* rutile VO2 (#136), (100) face, 4.6 Å thick layer: PBE average DOS within approximately ±0.2 eV of the Fermi level 0.419 states/eV per atom, electron spin polarization in an energy window around EF 99.64 %, largest atomic spin magnetic moment 0.786 μ_B
* WMoSe4 (C2/m), sheet, 2 layers: PBE+D3(BJ) ionization potential 4.99 eV
* Zr2SnHfO8, ultrathin sheet: PBEsol mean NN distance 2.093 Å, thickness between the outermost atoms 1.945 Å, lattice parameter a 6.473 Å, b 11.21 Å, average bond length from Hf to its 6 closest atoms 2.091 Å, average bond length from Sn to its 6 closest atoms 2.101 Å
* ZrHf7CN7 (#1), S dopant on a N site (SN) (site 1 of 7), 1 out of 14: PBEsol lattice parameter a 3.172 Å, b 5.487 Å, lattice constant c 11.39 Å, doped-site bond distance d_avg, averaged over the 6 nearest neighbours 2.430 Å, relative change in volume per atom 2.852 %
* AlCo8Nb2Ta (#8): PBE ρ_calc 9.732 g/cm³, mean NN distance 2.481 Å, lattice parameter a 8.817 Å, b 5.334 Å, lattice constant c 6.799 Å, lattice angle β of the conventional cell 112.6 degrees
* CoSb2Te4 (#166), ultrathin sheet, thickness 1 layer: optB88-vdW electron work function 4.10 eV
* NaHfGa8 (C2/m), (010) surface, 9.0 Å film: PBEsol average DOS within approximately ±0.2 eV of the Fermi level 0.382 states/eV per atom
* Fe (#225), (111) face, 21.6 Å thick layer: PBEsol (remark: doubtful) mean NN distance 2.381 Å, geometric slab thickness excluding atomic radii 19.52 Å, closest atom–atom distance 2.338 Å
* TiTaAl4 (Amm2), Zn substituting for Al (site 2 of 4), 1 in 24: PBEsol average DOS within approximately ±0.4 eV of the Fermi level 0.429 states/eV per atom
* marcasite CrSb2, (001) face, 7.9 Å thick layer: MACE-MPA-0 (machine-learned potential) specific surface energy 0.71 J/m²
* Cs2PbO3 (Cmc21), Sb substituting for Pb, 1 in 6: PBEsol lattice parameter a 11.35 Å, b 7.709 Å, lattice constant c 6.097 Å, doped-site bond distance d_avg, averaged over the 5 nearest neighbours 1.987 Å, relative change in volume per atom 0.257 %
* MoSTe, sheet: LDA electron band mass 0.65 mₑ
* ordered W0.75Mo0.25Si2 (#10): PBE average DOS within approximately ±0.4 eV of the Fermi level 0.126 states/eV per atom
* A-type Ce2O3, (0001) face, 5.9 Å thick layer: revPBE average DOS within approximately ±0.2 eV of the Fermi level 2.192 states/eV per atom, electron spin polarization in an energy window around EF 99.57 %, largest atomic spin magnetic moment 0.857 μ_B
* PbCaBa2O (#123): WC (remark: doubtful: it includes the strain energy of another functional's geometry) E_mix (ref. Ba3PbO and Ca3PbO, both Pm-3m) 64.19 meV atom⁻¹
* SrCaTi2O6 (I-42m): MACE-MPA-0 (machine-learned potential) formation enthalpy -3.28 eV/atom